r2SCAN+U run on Ba₃Ti₂TaO₉ [P3̄m1, no. 164] finished: D(E_F) = 0.14 per eV per atom
r²SCAN run on Ag₄MnGe₂S₇ [Cc, no. 9] finished: electron effective mass m* = 0.26 m₀
HSE06 run on C₁₃H₂₈N₂O₁₃ [P1, no. 1] finished: calculated E_g = 6.97 eV
r2SCAN+U run on La₃Mn₄CmO₁₂ [Pm, no. 6] finished: calculated E_g = 0.00 eV